Within HSE12, rhombohedral HS2Ta (R3m) is found to have a computed band gap of 3.1 eV. Within DFT (r2SCAN), an atomically thin sheet of 1T-SSeTi (3 layers thick) is found to have a computed band gap of 0.0 eV. The (311) face of cubic Ni (nickel) (Fm-3m) (11.5 Å thick) was studied in DFT (PBEsol), where its computed band gap equals 0.0 eV. In the lab, bulk Ni (Fm-3m) shows a band gap of 0 eV (a metal, no gap). The (11-20) face of trigonal Al3As2InSb2 (P3m1) (10.6 Å thick) was studied in hybrid DFT (HSE06), where its computed band gap equals 1.4 eV.